Calculated properties

crystal  case  theory  remark  result
the reaction CH2C(C)CH* → CH2C(C)C* + H* on Ru(10-15)  -  harmonic transition-state theory on optB88-vdW//rev-vdW-DF2  the same calculation in rev-vdW-DF2 missed its lab check on barriers  lg(k_fwd/s⁻¹) at 200 °C 7.7; lg(k_fwd/s⁻¹) at 300 °C 8.7; lg(k_fwd/s⁻¹) at 400 °C 9.4; 300 °C reverse rate constant per site at unit coverages, log10(k/s⁻¹) 7.2
decomposition of surface-bound MoF6 to surface-bound MoF5 and F on Mo(110) with 5.3 coadsorbed NH per nm²  surface cell area 1.12 nm²  harmonic transition-state theory on rev-vdW-DF2  this method missed its lab check on clean surfaces' barriers; the layer rearranges into a higher form than its reference, and a lower one may exist; DFT didn't follow the whole path; the saddle is mainly another motion than the bond's breaking; may be too fast, as any rise to the separated fragments isn't counted  lg(k_fwd/s⁻¹) at 200 °C 11.8; lg(k_fwd/s⁻¹) at 300 °C 11.9; lg(k_fwd/s⁻¹) at 400 °C 11.9